First-principles data

Within r2SCAN+rVV10, CsRb₂TcBr₈ (space group P2/m, no. 10) is found to have a 5p orbital population per Cs atom (occupied states) of 6.0, a band center ε_5p − EF of occupied Cs states of -7.76 eV, a 4p orbital population per Rb atom (occupied states) of 6.0, a band center ε_4p − EF of occupied Rb states of -10.12 eV, a 4d orbital population per Tc atom (occupied states) of 5.3 and a band center ε_4d − EF of occupied Tc states of -3.61 eV.
Within r2SCAN, EuP5O14 (space group P21/c) is found to have a 5d orbital population per Eu atom (occupied states) of 1.1, a VBM-referenced center of mass of the occupied Eu 5d partial DOS of -3.68 eV, a 4f orbital population per Eu atom (occupied states) of 6.1, a VBM-referenced center of mass of the occupied Eu 4f partial DOS of -0.86 eV, a 3p orbital population per P atom (occupied states) of 1.1 and a VBM-referenced center of mass of the occupied P 3p partial DOS of -5.98 eV.
Within r2SCAN, Sc₃Mg₂Pd₄ (space group P3̄m1, no. 164) is found to have a 3d orbital population per Sc atom (occupied states) of 1.8, a band center ε_3d − EF of occupied Sc states of -2.07 eV, a 4d orbital population per Pd atom (occupied states) of 9.4 and a band center ε_4d − EF of occupied Pd states of -3.49 eV.
Ca₃PdPt₈ (space group R3̄m, no. 166) was studied in r2SCAN, where its 4d orbital population per Pd atom (occupied states) equals 9.3, its band center ε_4d − EF of occupied Pd states equals -3.15 eV, its 5d orbital population per Pt atom (occupied states) equals 9.1 and its band center ε_5d − EF of occupied Pt states equals -3.27 eV.
AgPdTe4 (space group P2/m) was studied in r2SCAN+rVV10, where its 4d orbital population per Ag atom (occupied states) equals 9.8, its band center ε_4d − EF of occupied Ag states equals -4.84 eV, its 4d orbital population per Pd atom (occupied states) equals 9.2, its band center ε_4d − EF of occupied Pd states equals -3.52 eV, its 5s orbital population per Te atom (occupied states) equals 1.9 and its band center ε_5s − EF of occupied Te states equals -11.54 eV.
CoNiCuGa (space group F-43m) was studied in r2SCAN, where its 3d orbital population per Co atom (occupied states) equals 7.8, its band center ε_3d − EF of occupied Co states equals -2.36 eV, its 3d orbital population per Ni atom (occupied states) equals 8.9, its band center ε_3d − EF of occupied Ni states equals -1.91 eV, its 3d orbital population per Cu atom (occupied states) equals 9.7 and its band center ε_3d − EF of occupied Cu states equals -3.22 eV.
Sc₆AlAs₂ (space group P6̄2m, no. 189) was studied in r2SCAN, where its 4p orbital population per As atom (occupied states) equals 4.1 and its band center ε_4p − EF of occupied As states equals -3.68 eV.
Er₁₀Mn₁₃C₁₈ (space group I4̄3m, no. 217) was studied in r2SCAN, where its 5d orbital population per Er atom (occupied states) equals 2.1, its 3d orbital population per Mn atom (occupied states) equals 5.7, its band center ε_3d − EF of occupied Mn states equals -2.90 eV, its 2p orbital population per C atom (occupied states) equals 3.3 and its band center ε_2p − EF of occupied C states equals -3.99 eV.
Ho12Pt7In (space group I4/mcm) was studied in r2SCAN, where its 5p orbital population per In atom (occupied states) equals 2.5 and its band center ε_5p − EF of occupied In states equals -1.73 eV.
C₁₅H₁₃NO₅ (space group P1, no. 1) was studied in r2SCAN+rVV10, where its 2p orbital population per C atom (occupied states) equals 2.7, its VBM-referenced center of mass of the occupied C 2p partial DOS equals -4.53 eV, its 1s orbital population per H atom (occupied states) equals 0.7, its VBM-referenced center of mass of the occupied H 1s partial DOS equals -5.21 eV, its 2p orbital population per O atom (occupied states) equals 4.5 and its VBM-referenced center of mass of the occupied O 2p partial DOS equals -3.74 eV.
Mg₂RhIn (space group I4̄m2, no. 119) was studied in r2SCAN, where its 4d orbital population per Rh atom (occupied states) equals 8.8, its band center ε_4d − EF of occupied Rh states equals -2.07 eV, its 5s orbital population per In atom (occupied states) equals 1.4, its band center ε_5s − EF of occupied In states equals -6.32 eV, its 5p orbital population per In atom (occupied states) equals 3.1 and its band center ε_5p − EF of occupied In states equals -2.94 eV.
Within r2SCAN, Mg₂Co₅InB₂ (space group P4/mbm, no. 127) is found to have a 2p orbital population per B atom (occupied states) of 2.8 and a band center ε_2p − EF of occupied B states of -4.05 eV.
CuMgMn3O8 (space group C2/m) was studied in r2SCAN+U, where its 3d orbital population per Cu atom (occupied states) equals 9.2, its VBM-referenced center of mass of the occupied Cu 3d partial DOS equals -3.46 eV, its 3d orbital population per Mn atom (occupied states) equals 4.8, its VBM-referenced center of mass of the occupied Mn 3d partial DOS equals -4.16 eV, its 2p orbital population per O atom (occupied states) equals 5.0 and its VBM-referenced center of mass of the occupied O 2p partial DOS equals -3.13 eV.
LiIrIn₂ (space group Fm3̄m, no. 225) was studied in r2SCAN, where its 5d orbital population per Ir atom (occupied states) equals 8.3, its band center ε_5d − EF of occupied Ir states equals -2.44 eV, its 5s orbital population per In atom (occupied states) equals 1.1, its band center ε_5s − EF of occupied In states equals -6.43 eV, its 5p orbital population per In atom (occupied states) equals 2.2 and its band center ε_5p − EF of occupied In states equals -3.68 eV.
Chevrel-phase YMo₆S₈ (space group R3̄, no. 148) was studied in r2SCAN, where its 4d orbital population per Y atom (occupied states) equals 1.7, its 4d orbital population per Mo atom (occupied states) equals 5.2, its band center ε_4d − EF of occupied Mo states equals -2.64 eV, its 3p orbital population per S atom (occupied states) equals 4.5 and its band center ε_3p − EF of occupied S states equals -3.95 eV.
MnSi₂O₅ (space group C2/c, no. 15) was studied in r2SCAN+U, where its 3d orbital population per Mn atom (occupied states) equals 5.2, its VBM-referenced center of mass of the occupied Mn 3d partial DOS equals -2.17 eV, its 3p orbital population per Si atom (occupied states) equals 0.9, its VBM-referenced center of mass of the occupied Si 3p partial DOS equals -6.19 eV, its 2p orbital population per O atom (occupied states) equals 5.2 and its VBM-referenced center of mass of the occupied O 2p partial DOS equals -4.01 eV.
Sc₄NiPd₂Ag (space group R3̄m, no. 166) was studied in r2SCAN, where its 4d orbital population per Ag atom (occupied states) equals 9.7 and its band center ε_4d − EF of occupied Ag states equals -5.65 eV.
Within r2SCAN, BaRh₆Ga₁₂ (space group R3̄m, no. 166) is found to have a 4p orbital population per Ga atom (occupied states) of 2.0 and a band center ε_4p − EF of occupied Ga states of -3.60 eV.
Within r2SCAN, La₄PdC (space group C2/c, no. 15) is found to have a 2p orbital population per C atom (occupied states) of 3.1 and a band center ε_2p − EF of occupied C states of -2.00 eV.
SrMg₅Br₁₂ (space group C2/m, no. 12) was studied in r2SCAN+rVV10, where its 4p orbital population per Br atom (occupied states) equals 5.7 and its VBM-referenced center of mass of the occupied Br 4p partial DOS equals -1.47 eV.
Within r2SCAN, SrIrTeO₆ (space group P312, no. 149) is found to have a 2p orbital population per O atom (occupied states) of 5.0 and a VBM-referenced center of mass of the occupied O 2p partial DOS of -4.15 eV.
YFeB₁₄ (space group Imma, no. 74) was studied in r2SCAN, where its 4d orbital population per Y atom (occupied states) equals 1.8, its band center ε_4d − EF of occupied Y states equals -5.16 eV, its 3d orbital population per Fe atom (occupied states) equals 6.6, its band center ε_3d − EF of occupied Fe states equals -3.22 eV, its 2p orbital population per B atom (occupied states) equals 2.4 and its band center ε_2p − EF of occupied B states equals -6.40 eV.
ordered TiNiCuIn₀.₅Ga₀.₅ (space group P4̄m2, no. 115) was studied in r2SCAN, where its 5s orbital population per In atom (occupied states) equals 1.2, its band center ε_5s − EF of occupied In states equals -6.89 eV, its 5p orbital population per In atom (occupied states) equals 2.9, its band center ε_5p − EF of occupied In states equals -3.34 eV, its 4s orbital population per Ga atom (occupied states) equals 1.2 and its band center ε_4s − EF of occupied Ga states equals -7.53 eV.
CaCuVTe₃ (space group P2₁/m, no. 11) was studied in r2SCAN+rVV10, where its 5p orbital population per Te atom (occupied states) equals 4.8 and its band center ε_5p − EF of occupied Te states equals -2.88 eV.